InGa$_{2}$BAs$_{4}$ (space group R3m), -2.4% (0001) biaxial strain | DFT (LDA) | density of states within about 0.2 eV of the Fermi level: 0.038 states/eV per atom
CsRb$_{2}$P (space group Fm$\bar{3}$m) | DFT-PBEsol | hole mass (harmonic mean over directions): 0.801 m_e | shear modulus (Hill average): 7.18 GPa | Young's modulus (Hill average): 18.68 GPa | elastic constant C11: 20.83 GPa | elastic constant C12: 12.98 GPa
Ta$_{2}$W$_{2}$Nb (space group C2/m) | DFT (r2SCAN) | lowest optical phonon at the zone centre (negative if imaginary): 104.5 cm⁻¹
Cd$_{3}$Sc$_{3}$Sb$_{3}$SeS$_{2}$ (space group Cm) | PET-OMat-S (machine-learned potential) | lowest optical phonon at the zone centre (negative if imaginary): 15.66 cm⁻¹
A15 Cr3Pt (space group Pm-3n), at 4.5 GPa | DFT-PBEsol | density of states within about 0.2 eV of the Fermi level: 1.443 states/eV per atom
MoRh (space group P4/mmm) | DFT-PBEsol | volume: 14 Å³ per atom
Cd$_{3}$Pt$_{4}$Ga (space group I4/mmm) | DFT-PBEsol | elastic constant C33: 237.8 GPa | elastic constant C44: 62.92 GPa | Poisson's ratio (Hill average): 0.358 | longitudinal speed of sound in a polycrystal: 4.042 km/s | transverse speed of sound in a polycrystal: 1.902 km/s | elastic Debye temperature: 252.2 K
SrCa$_{5}$Se$_{6}$ (space group C2/m) | PET-OMat-S (machine-learned potential) | bulk modulus: 48 GPa